Computed values

We ran r2SCAN+rVV10 on monoclinic Bi₂ZrSnS₆ [P2₁/m] and found that its density is 5.32 g/cm^3, its energy above the convex hull of competing phases is 29 meV per atom and its atomisation energy per atom is 4.15 eV/atom. When monoclinic Cu₂Ge₃O₈ [C2/m] is calculated with HSE06 (remark: the magnetic order is undecided), the maximum on-site magnetic moment is 0.78 Bohr magnetons, the magnetic polarization J is 0.00 T and the ferromagnetic stabilization energy relative to the lowest competing magnetic order is -1 meV per magnetic atom. We ran r²SCAN on tetragonal V₂Si [I4/mmm] and found that its density is 5.59 g/cm^3, its atomisation energy per atom is 5.13 eV/atom and its total density of states (TDOS) at EF is 0.505 per eV per atom. Experiment gives V2Si (phase not stated) a density of 5.48 g/cm³ (288 to 298 K). We ran r²SCAN on trigonal SrScBrO₆ [P312] and found that its density is 4.14 g/cm^3 and its atomisation energy per atom is 4.27 eV/atom. When triclinic BaGa₃SbO₅ [P1̄] is calculated with r²SCAN, the computed energy gap is 0.40 eV. We ran r2SCAN+U on orthorhombic Cr₂NbO₆ [Pbcn] and found that its ΔHf is -2.51 eV/atom. We ran r2SCAN+rVV10 on CuAu-ordered InAlAs2 [P-4m2] and found that its average volume per atom is 25.2 Å3/atom. We ran r²SCAN on the (100) half-Heusler MnNiAs surface and found that its electron work function is 4.10 eV. We ran r2SCAN+rVV10 on rhombohedral B₆Sb [R3̄m] and found that its density is 4.31 g/cm^3, its energy above the convex hull of competing phases is -1 meV per atom and its atomisation energy per atom is 5.80 eV/atom. When orthorhombic Pt₂SnVSe₆ [Pnnm] is calculated with r2SCAN+rVV10, the density is 7.96 g/cm^3, the energy above the convex hull of competing phases is 56 meV per atom, the atomisation energy per atom is 4.26 eV/atom and the total density of states (TDOS) at EF is 0.21 per eV per atom. We ran HSE06 on orthorhombic Ba₂CoAs₂ [Ibam] and found that its computed min. direct gap is 1.39 eV. We ran r²SCAN on tetragonal Ru₂FeAl [P4/mmm] and found that its bulk modulus K is 230 GPa.